amorphous Si71B29 oxynitride with 25% N
functional: r²SCAN+rVV10
remark: a learned potential made the glass
gravimetric density: 2.304 g/cm³
elastic modulus: 85.4 GPa
avg. CN of cations: 3.67
mean bond length: 1.599 Å
formation energy per atom: -2.30 eV/atom

amorphous Al50Nb35Ti15 oxide
functional: r²SCAN+rVV10
remark: a learned potential made the glass
gravimetric density: 3.948 g/cm³
elastic modulus: 114 GPa
avg. CN of cations: 5.10
mean bond length: 1.893 Å
formation energy per atom: -3.07 eV/atom

glassy Al0.68Si0.2Lu0.12O0.851N0.5
functional: r²SCAN+rVV10
remark: a learned potential made the glass
gravimetric density: 4.039 g/cm³
elastic modulus: 173 GPa
avg. CN of cations: 4.44
mean bond length: 1.886 Å
formation energy per atom: -2.49 eV/atom

glassy 73.2SiO2·23.7ZrO2·3.1P2O5
functional: r²SCAN+rVV10
remark: a learned potential made the glass
gravimetric density: 2.828 g/cm³
elastic modulus: 64.1 GPa
avg. CN of cations: 4.33
mean bond length: 1.736 Å
formation energy per atom: -3.06 eV/atom

glassy 33.3Nb2O5·66.7ZrO2
functional: r²SCAN+rVV10
remark: a learned potential made the glass
gravimetric density: 4.972 g/cm³
elastic modulus: 102 GPa
avg. CN of cations: 6.20
mean bond length: 2.066 Å
formation energy per atom: -3.22 eV/atom

melt-quenched amorphous Ni36Ir28Al20P16
functional: DFT-r2SCAN
remark: a learned potential made the glass
gravimetric density: 10.94 g/cm³
mean coordination: 11.4
mean bond length: 2.589 Å
formation energy per atom: -0.431 eV/atom

glassy 60.7SiO2·34.6MgO·4.7Y2O3
functional: r²SCAN+rVV10
remark: a learned potential made the glass
gravimetric density: 2.896 g/cm³
elastic modulus: 87.4 GPa
avg. CN of cations: 4.45
mean bond length: 1.848 Å
formation energy per atom: -3.06 eV/atom

amorphous Sn55Ge29Zn16 oxide
functional: r²SCAN+rVV10
remark: a learned potential made the glass
gravimetric density: 5.713 g/cm³
elastic modulus: 106 GPa
avg. CN of cations: 5.22
mean bond length: 1.990 Å
formation energy per atom: -1.70 eV/atom

glassy Sn14Ge13Sb19Te54
functional: r²SCAN+rVV10
remark: a learned potential made the glass
gravimetric density: 5.858 g/cm³
elastic modulus: 23.1 GPa
mean coordination: 2.85
mean bond length: 2.879 Å
formation energy per atom: -0.0266 eV/atom

glassy 42.9Al2O3·57.1SiO2
functional: a learned potential
specific mass: 2.590 g/cm³
number density: 77.10 atoms/nm³
cation coordination number (average): 4.222

amorphous Sb8Te64Se28
functional: r²SCAN+rVV10
remark: a learned potential made the glass
gravimetric density: 5.454 g/cm³
elastic modulus: 19.3 GPa
mean coordination: 2.25
mean bond length: 2.729 Å
formation energy per atom: 0.0618 eV/atom

glassy 35.7In2O3·57.1SnO2·7.1Ga2O3
functional: r²SCAN+rVV10
remark: a learned potential made the glass
gravimetric density: 6.655 g/cm³
elastic modulus: 120 GPa
avg. CN of cations: 5.65
mean bond length: 2.102 Å
formation energy per atom: -1.81 eV/atom

glassy Si0.54Al0.46O1.493N0.185
functional: r²SCAN+rVV10
remark: a learned potential made the glass
gravimetric density: 2.689 g/cm³
elastic modulus: 112 GPa
avg. CN of cations: 4.15
mean bond length: 1.721 Å
formation energy per atom: -2.80 eV/atom

amorphous Zr59Ta34Ba7 oxide
functional: r²SCAN+rVV10
remark: a learned potential made the glass
gravimetric density: 6.380 g/cm³
elastic modulus: 114 GPa
avg. CN of cations: 6.37
mean bond length: 2.143 Å
formation energy per atom: -3.42 eV/atom

glassy 76.5SiO2·23.5Al2O3
functional: r²SCAN+rVV10
remark: a learned potential made the glass
gravimetric density: 2.330 g/cm³
elastic modulus: 74.2 GPa
avg. CN of cations: 4.06
mean bond length: 1.673 Å
formation energy per atom: -3.01 eV/atom

amorphous Sn29In28Ga26Si17 oxide
functional: r²SCAN+rVV10
remark: a learned potential made the glass
gravimetric density: 5.500 g/cm³
elastic modulus: 96.0 GPa
avg. CN of cations: 5.05
mean bond length: 1.990 Å
formation energy per atom: -2.02 eV/atom

glassy Ge48Se5S47
functional: r²SCAN+rVV10
remark: a learned potential made the glass
gravimetric density: 3.714 g/cm³
elastic modulus: 33.6 GPa
mean coordination: 2.93
mean bond length: 2.361 Å
formation energy per atom: -0.179 eV/atom

amorphous Sn46Zn23Zr19In12 oxide
functional: r²SCAN+rVV10
remark: a learned potential made the glass
gravimetric density: 6.224 g/cm³
elastic modulus: 130 GPa
avg. CN of cations: 5.66
mean bond length: 2.087 Å
formation energy per atom: -2.12 eV/atom

amorphous Sn50In37Ga13 oxide
functional: r²SCAN+rVV10
remark: a learned potential made the glass
gravimetric density: 6.574 g/cm³
elastic modulus: 118 GPa
avg. CN of cations: 5.69
mean bond length: 2.084 Å
formation energy per atom: -1.80 eV/atom

amorphous Co71B11Si9Y9
functional: DFT-r2SCAN
remark: a learned potential made the glass
gravimetric density: 7.449 g/cm³
mean coordination: 11.9
mean bond length: 2.541 Å
formation energy per atom: -0.0707 eV/atom

glassy As45Te17Se33S5
functional: r²SCAN+rVV10
remark: a learned potential made the glass
gravimetric density: 4.612 g/cm³
elastic modulus: 15.8 GPa
mean coordination: 2.46
mean bond length: 2.484 Å
formation energy per atom: 0.0172 eV/atom

melt-quenched amorphous Co89P11
functional: DFT-r2SCAN
remark: a learned potential made the glass
gravimetric density: 8.479 g/cm³
mean coordination: 12.4
mean bond length: 2.497 Å
formation energy per atom: 0.00139 eV/atom

glassy 72.6ZnO·15.9In2O3·11.5Ga2O3
functional: r²SCAN+rVV10
remark: a learned potential made the glass
gravimetric density: 5.988 g/cm³
elastic modulus: 102 GPa
avg. CN of cations: 4.69
mean bond length: 2.026 Å
formation energy per atom: -1.70 eV/atom

glassy 66.7BaO·33.3Ta2O5
functional: r²SCAN+rVV10
remark: a learned potential made the glass
gravimetric density: 6.574 g/cm³
elastic modulus: 52.0 GPa
avg. CN of cations: 6.47
mean bond length: 2.426 Å
formation energy per atom: -3.22 eV/atom

glassy 30.5Ta2O5·25.8La2O3·43.8HfO2
functional: r²SCAN+rVV10
remark: a learned potential made the glass
gravimetric density: 7.620 g/cm³
elastic modulus: 92.8 GPa
avg. CN of cations: 6.38
mean bond length: 2.208 Å
formation energy per atom: -3.48 eV/atom

amorphous Sn63Ga14W14Zn9 oxide
functional: r²SCAN+rVV10
remark: a learned potential made the glass
gravimetric density: 6.308 g/cm³
elastic modulus: 100 GPa
avg. CN of cations: 5.42
mean bond length: 2.007 Å
formation energy per atom: -1.83 eV/atom

amorphous Si86La14 oxynitride with 81% N
functional: r²SCAN+rVV10
remark: a learned potential made the glass
gravimetric density: 3.611 g/cm³
elastic modulus: 178 GPa
avg. CN of cations: 4.40
mean bond length: 1.923 Å
formation energy per atom: -1.52 eV/atom

glassy 46.2Al2O3·21.8Lu2O3·31.9SrO
functional: r²SCAN+rVV10
remark: a learned potential made the glass
gravimetric density: 5.016 g/cm³
elastic modulus: 95.5 GPa
avg. CN of cations: 5.00
mean bond length: 2.100 Å
formation energy per atom: -3.37 eV/atom

glassy Ge11Te23Se66
functional: r²SCAN+rVV10
remark: a learned potential made the glass
gravimetric density: 4.634 g/cm³
elastic modulus: 15.1 GPa
mean coordination: 2.27
mean bond length: 2.470 Å
formation energy per atom: -0.00297 eV/atom

amorphous Ta65La35 oxide
functional: r²SCAN+rVV10
remark: a learned potential made the glass
gravimetric density: 7.207 g/cm³
elastic modulus: 78.8 GPa
avg. CN of cations: 6.24
mean bond length: 2.193 Å
formation energy per atom: -3.31 eV/atom

glassy Si0.4Y0.32Al0.28O1.389N0.208
functional: r²SCAN+rVV10
remark: a learned potential made the glass
gravimetric density: 3.621 g/cm³
elastic modulus: 112 GPa
avg. CN of cations: 4.89
mean bond length: 1.982 Å
formation energy per atom: -3.07 eV/atom

glassy 62.1HfO2·22.8Ta2O5·15.2Al2O3
functional: r²SCAN+rVV10
remark: a learned potential made the glass
gravimetric density: 7.837 g/cm³
elastic modulus: 122 GPa
avg. CN of cations: 5.82
mean bond length: 2.013 Å
formation energy per atom: -3.37 eV/atom